## monoclinic Cs$_{4}$In$_{3}$AlSi$_{2}$P$_{8}$ (#5)
hybrid DFT (HSE06) results
calculated least direct gap: 2.33 eV

## monoclinic Hg$_{2}$Zn$_{2}$TeSe$_{3}$(2 0 1) (#5)
r2SCAN+rVV10 results
ionization energy: 5.6 eV

## rhombohedral CsHf$_{4}$N$_{5}$ (#166)
r2SCAN+rVV10 results
volume: 14 Å³ per atom

## cubic Pr$_{4}$MgNi(1 1 1) (#216), non-spin-polarized
DFT (r2SCAN) results
surface energy: 0.9 J/m²